First-principles data

orthorhombic GaAl₂P₂As [Imm2, #44]; vdW-DF-C09; calculated smallest direct gap 1.605 eV